At the DFT (PBEsol) level, RuIn3 [P4_2/mnm] shows a mean atomic volume of 22.0 Å3/atom.
At the GFN1-xTB (tight binding) level, Pb4SnSe2Te3 [I4mm] shows a mean atomic volume of 27.5 Å3/atom.
At the HSE06+D3(BJ) level, V3ZrS8 [R-3m] (in the unit cell of Hf3ZrS8) shows a maximum atom-resolved spin moment of 1.171 Bohr magnetons.
According to SCAN+rVV10, Cs2NaNF6 [Fm-3m] (at 9 gigapascals) has an effective mass of electrons of 1.47 mₑ.
According to DFT (PBEsol), V8CrRe [C2/m] has a calculated band-gap energy of 0.00 eV.
According to PBEsol+DMFT, LaNiGe [P6_3/mmc] has a calculated band-gap energy of 0.00 eV.
At the r2SCAN meta-GGA level, SrSnTi2O6 [R3] (on the lattice of SrSnHf2O6) shows an elastic stiffness constant C13 of 9.64 GPa, an elastic stiffness constant C33 of 6.66 GPa, an elastic stiffness constant C44 of 21.40 GPa, a Poisson's ratio (Voigt–Reuss–Hill average) of 0.181, a longitudinal sound speed in the polycrystalline material of 3.596 km s⁻¹ and a speed of sound (shear waves, polycrystal) of 2.244 km s⁻¹.
According to r2SCAN meta-GGA, Mg2SiO4 [C2/m] has a mean Si-site bond distance (CN = 6) of 1.838 Å.